Computed values

crystal & system & theory & remark & result \\
\hline
(111)-oriented aluminum with 29.0 × 10¹⁴ hydrogen atoms/cm² added to its bare surface & recoil ejection of Al from the surface, kick along the outward normal to the Al atom, which has 6 Al-H and 1 Al-Al bonds to the surface and lies 1.93 Å below the highest atom, 0.83 nm² cell at 0 K, one trajectory after a recoil of 6.317 eV, the departing fragment being the kicked atoms with any ligands that hung on them, less any that have broken away & r2SCAN molecular dynamics & - & force opposing the fragment's departure at 8.21 fs 3.29 eV/Å; force opposing the fragment's departure at 17.69 fs 1.13 eV/Å; force opposing the fragment's departure at 27.1 fs 1.72 eV/Å; force opposing the fragment's departure at 37.51 fs 0.98 eV/Å; force opposing the fragment's departure at 48.7 fs 1.82 eV/Å; force opposing the fragment's departure at 65.25 fs 1.80 eV/Å \\
amorphous HfO2 with 6.7 OH per nm², then modified (added HF: 1.7 per nm²) & recoil ejection of HfF(OH) from the surface, simulated at 0 K in a 1.19 nm² cell, one trajectory: HfF(OH) (4 Hf-O bonds to the surface, Hf 2.06 Å below the highest atom) kicked as a whole along the outward normal with 10.69 eV, the departing fragment being the kicked atoms plus any ligands held on them, less any that have broken away & r2SCAN molecular dynamics & may be off, as the trajectory didn't conserve energy well; a learned potential made the glass & force opposing the fragment's departure at 17.8 fs 6.12 eV/Å; force opposing the fragment's departure at 37.3 fs 7.20 eV/Å; force opposing the fragment's departure at 64.3 fs 4.78 eV/Å; force opposing the fragment's departure at 106.3 fs 1.38 eV/Å; force opposing the fragment's departure at 155.8 fs 0.50 eV/Å; force opposing the fragment's departure at 210.41 fs -0.23 eV/Å \\
(0001)-oriented ruthenium with 1.3 × 10¹⁴ oxygen atoms/cm² added to its bare surface & recoil ejection of RuO from the surface, RuO with its shared ligands kicked outward normal to the surface, its Ru bonded to 9 surface Ru atoms and its O atoms making 2 bonds to surface Ru, Ru 1.09 Å under the uppermost atom, 0.76 nm², 0 K, one run at 10.3 eV recoil, fragment being the kicked atoms carrying any ligands that held on, minus any that split away & r2SCAN molecular dynamics & - & force opposing the fragment's departure at 14.13 fs 4.83 eV/Å; force opposing the fragment's departure at 28.37 fs 4.08 eV/Å; force opposing the fragment's departure at 44.06 fs 4.00 eV/Å; force opposing the fragment's departure at 64.56 fs 2.20 eV/Å; force opposing the fragment's departure at 88.56 fs 1.33 eV/Å; force opposing the fragment's departure at 115.56 fs 4.05 eV/Å \\
restructured form of amorphous InGaZnO$_{4}$ with OH & recoil ejection of Zn from the surface, kick along the outward normal to the Zn atom, which has 4 Zn-O bonds to the surface and lies 1.66 Å below the highest atom, 1.16 nm² cell at 0 K, one trajectory after a recoil of 14.99 eV, the departing fragment being the kicked atoms with any ligands that hung on them, less any that have broken away & r2SCAN molecular dynamics & a learned potential made the glass & force opposing the fragment's departure at 8.13 fs 2.91 eV/Å; force opposing the fragment's departure at 16.71 fs 3.14 eV/Å; force opposing the fragment's departure at 24.19 fs 3.57 eV/Å; force opposing the fragment's departure at 33.19 fs 4.04 eV/Å; force opposing the fragment's departure at 43.69 fs 4.36 eV/Å; force opposing the fragment's departure at 55.69 fs 3.77 eV/Å \\